Calculated properties

| compound | symmetry | method | remark | net moment [μB/atom] |
|---|---|---|---|---|
| B3 C2 Y2 | No. 65 | r2SCAN | - | 0.00 |
| Ba1 Ge4 Si2 | No. 63 | r2SCAN+rVV10 | - | 0.00 |
| Ir1 Sn1 Ti1 | No. 216 | r2SCAN | - | 0.32 |
| RbBaNi2H6 | Fm-3m | r2SCAN | - | 0.00 |
| SiP2O7 | P21/c | r2SCAN | - | 0.00 |
| Cl1 P1 Si1 | No. 156 | r2SCAN+D4 | - | 0.00 |
| Ac1 Bi2 Cu1 | No. 129 | PBEsol | - | 0.00 |
| yttrium dichloride | No. 12 | r2SCAN+D4 | the magnetic order is undecided | 0.07 |